First-principles data

Within SCAN+rVV10, BaCaIr2N2 (#115) is found to have a density of states N(E) averaged over approximately E_F ± 0.4 eV of 0.398 states/eV per atom.

Zn_In (site 5 of 5) in In5AlN4P2 (#156) (5% Zn) was studied in GGA-PBEsol, where its density of states N(E) averaged over approximately E_F ± 0.4 eV equals 0.101 states/eV per atom.

Within GGA-PBEsol, a neutral Al-on-Ir antisite (next to 4 Al and 8 Ir) in Ir6InAl (P4/mmm) (32-atom cell) is found to have a density of states N(E) averaged over approximately E_F ± 0.4 eV of 0.953 states/eV per atom.

Neutral O_i in HfRh6Ga (#123) (32-atom cell) was studied in HSE06 hybrid DFT, where its density of states N(E) averaged over approximately E_F ± 0.4 eV equals 0.433 states/eV per atom.

Within r2SCAN meta-GGA, Zn_Ge (4-fold site) in La2AgCu4Ge3 (#115) (1 in 12) is found to have a density of states N(E) averaged over approximately E_F ± 0.4 eV of 0.386 states/eV per atom.

Within HSE03, Y6Pt13Ga4 (#229) is found to have a density of states N(E) averaged over approximately E_F ± 0.4 eV of 0.307 states/eV per atom.

F substituting for N (next to 3 Mo and 3 Ru) in TiMo2RuN4 (P-3m1) (1 in 16) was studied in SG4, where its density of states N(E) averaged over approximately E_F ± 0.4 eV equals 0.542 states/eV per atom.

Within r2SCAN meta-GGA, Nb4AsP3 (#8) is found to have a density of states N(E) averaged over approximately E_F ± 0.4 eV of 0.243 states/eV per atom.